optB88-vdW//r2SCAN+rVV10 predicts that an inhibitor layer of methoxytrimethylsilane (bound by SiMe3(OMe) → SiC4H11O* + ½ H2) on bare (111) face of copper (1.48 nm² supercell) (remark: r2SCAN+rVV10 missed its lab check on layers' densities and losses; this layer may not form) has a ΔE per molecule added, θ = 0 → 0.7 nm⁻² of 0.24 eV, a ΔE per molecule added, θ = 0.7 → 1.3 nm⁻² of 0.04 eV and a ΔE per molecule added, θ = 1.3 → 2 nm⁻² of 0.06 eV.